HSE06 run on Ba2LaBiO6 [Fm-3m, #225] finished: calculated smallest direct gap = 4.195 eV; vs measured: Ba2LaBiO6 (monoclinic double perovskite, C2/m): optical gap = 1.77 eV (powder, diffuse reflectance)
B3PW91 run on Al2B2AsP3 [Pm] finished: calculated smallest direct gap = 1.894 eV
r2SCAN run on Rb2KTeH [P4/mmm], +3% uniaxial strain along [100] finished: calculated smallest direct gap = 3.027 eV
HSE06 run on Cs2Cd2F4BrCl [I4mm, #107] finished: calculated smallest direct gap = 4.497 eV
HSE06 run on Ba2CaV2O8 [R-3m, #166], in the Ba2SrV2O8 lattice finished: calculated smallest direct gap = 5.609 eV
rMGGAC run on α-cristobalite GeO2 [P41212, #92], (110) biaxial strain, ε = +2% finished: calculated smallest direct gap = 4.513 eV; vs measured: unstrained GeO2 (rutile, P42/mnm): band gap = 4.68 eV
HSE06 run on TiIrMgAl [F-43m] finished: calculated smallest direct gap = 1.823 eV
TPSS run on Cs2HgIBr3 [Immm, #71] finished: calculated smallest direct gap = 1.768 eV
HSE06 run on ordered Ge0.75Sn0.25O2 [Cmmm, #65] finished: calculated smallest direct gap = 3.299 eV
r2SCAN+rVV10 run on Li2ScTlS2Se2 [P1, #1], ε_[010] = -2.25%, uniaxial finished: calculated smallest direct gap = 2.186 eV
HSE06 run on Sc2InN3 [P-3m1, #164], ε_[0001] = +0.5%, uniaxial finished: calculated smallest direct gap = 3.299 eV
r2SCAN+rVV10 run on Mg5HgSe4Te2 [P3m1, #156] finished: calculated smallest direct gap = 0.944 eV